Simulation summary

| Formula | Theory | Result |
|---|---|---|
| Ni(111) with adsorbed CH3CH2I | rev-vdW-DF2 | minimum adsorbate–surface I–Ni distance 2.56 Å; d_C–H of the adsorbed species 1.10 Å; C–C bond distance in the adsorbate 1.50 Å; d_C–I of the adsorbed species 2.28 Å |
| SiF3I on Ni-terminated δ-Ni2Si(100), axes b < a < c | rev-vdW-DF2 | minimum adsorbate–surface I–Ni distance 2.56 Å; longest F-Si bond length in the adsorbate 1.59 Å; d_Si–I of the adsorbed species 2.44 Å |